Simulation summary

compound	method	remark	result
ZnSe0.8125S0.1875/Ge heterojunction grown on GaAs(110)	HSE06 with spin–orbit coupling	this method failed a lab check: barrier for electrons	ΔEc (Ge relative to ZnSe0.8125S0.1875) -0.026 eV
In0.5Ga0.5As0.5625P0.4375/In0.3125Al0.0625Ga0.625As on InP(001)	HSE06 with spin–orbit coupling	-	ΔEc (In0.3125Al0.0625Ga0.625As relative to In0.5Ga0.5As0.5625P0.4375) -0.133 eV; ΔEv (In0.5Ga0.5As0.5625P0.4375 relative to In0.3125Al0.0625Ga0.625As) -0.138 eV; calculated band gap of In0.5Ga0.5As0.5625P0.4375 0.983 eV; calculated band gap of In0.3125Al0.0625Ga0.625As 0.711 eV
AlSb0.5As0.5/Ga0.5625In0.4375As heterojunction grown on Ga0.5625In0.4375As(001)	HSE06 with spin–orbit coupling	-	ΔEc (Ga0.5625In0.4375As relative to AlSb0.5As0.5) -0.793 eV; ΔEv (AlSb0.5As0.5 relative to Ga0.5625In0.4375As) -0.001 eV; calculated band gap of AlSb0.5As0.5 1.504 eV; calculated band gap of Ga0.5625In0.4375As 0.710 eV
β-Al0.75Ga1.25O3/β-Al0.5In0.25Ga1.25O3 on β-Al0.75Ga1.25O3(001)	a dielectric-dependent hybrid with spin–orbit coupling	-	ΔEc (β-Al0.5In0.25Ga1.25O3 relative to β-Al0.75Ga1.25O3) -0.512 eV; calculated band gap of β-Al0.75Ga1.25O3 5.937 eV; calculated band gap of β-Al0.5In0.25Ga1.25O3 5.264 eV
Ga0.1875Al0.8125As/Ga0.375Al0.625As heterojunction grown on GaAs(110)	HSE06 with spin–orbit coupling	-	ΔEc (Ga0.375Al0.625As relative to Ga0.1875Al0.8125As) 0.100 eV; ΔEv (Ga0.1875Al0.8125As relative to Ga0.375Al0.625As) -0.110 eV; calculated band gap of Ga0.1875Al0.8125As 1.961 eV; calculated band gap of Ga0.375Al0.625As 1.952 eV
Zn0.75Mg0.25S0.125Se0.875/Ge heterojunction grown on Ge(110)	HSE06 with spin–orbit coupling	this method failed a lab check: barrier for electrons	ΔEc (Ge relative to Zn0.75Mg0.25S0.125Se0.875) -0.047 eV
InP/In0.1875Al0.0625Ga0.75As heterojunction grown on InP(001)	HSE06 with spin–orbit coupling	-	ΔEc (In0.1875Al0.0625Ga0.75As relative to InP) -0.160 eV; ΔEv (InP relative to In0.1875Al0.0625Ga0.75As) -0.512 eV; calculated band gap of InP 1.384 eV; calculated band gap of In0.1875Al0.0625Ga0.75As 0.712 eV
Cd0.3125Zn0.6875Se/ZnSe heterojunction grown on GaAs(001)	HSE06 with spin–orbit coupling	-	ΔEc (ZnSe relative to Cd0.3125Zn0.6875Se) 0.347 eV; ΔEv (Cd0.3125Zn0.6875Se relative to ZnSe) 0.082 eV; calculated band gap of Cd0.3125Zn0.6875Se 1.890 eV; calculated band gap of ZnSe 2.318 eV
AlP0.25As0.75/Ga0.4375In0.5625P heterojunction grown on Ga0.4375In0.5625P(001)	HSE06 with spin–orbit coupling	-	ΔEc (Ga0.4375In0.5625P relative to AlP0.25As0.75) 0.085 eV; ΔEv (AlP0.25As0.75 relative to Ga0.4375In0.5625P) -0.148 eV; calculated band gap of AlP0.25As0.75 1.880 eV; calculated band gap of Ga0.4375In0.5625P 1.816 eV
In0.375Ga0.625As0.5P0.5/In0.375Al0.625As0.8125P0.1875 heterojunction grown on InP(001)	HSE06 with spin–orbit coupling	-	ΔEc (In0.375Al0.625As0.8125P0.1875 relative to In0.375Ga0.625As0.5P0.5) 0.483 eV; ΔEv (In0.375Ga0.625As0.5P0.5 relative to In0.375Al0.625As0.8125P0.1875) 0.264 eV; calculated band gap of In0.375Ga0.625As0.5P0.5 0.977 eV; calculated band gap of In0.375Al0.625As0.8125P0.1875 1.724 eV
InSb0.875As0.125/Ga0.0625In0.9375Sb heterojunction grown on InSb(001)	HSE06 with spin–orbit coupling	a layer has next to no gap	ΔEc (Ga0.0625In0.9375Sb relative to InSb0.875As0.125) 0.142 eV; ΔEv (InSb0.875As0.125 relative to Ga0.0625In0.9375Sb) -0.021 eV; calculated band gap of InSb0.875As0.125 -0.097 eV; calculated band gap of Ga0.0625In0.9375Sb 0.025 eV
β-In0.5Al1.5O3/β-In0.25Al0.75GaO3 heterojunction grown on β-Ga2O3(001)	a dielectric-dependent hybrid with spin–orbit coupling	-	ΔEc (β-In0.25Al0.75GaO3 relative to β-In0.5Al1.5O3) -0.401 eV; calculated band gap of β-In0.5Al1.5O3 6.107 eV; calculated band gap of β-In0.25Al0.75GaO3 5.496 eV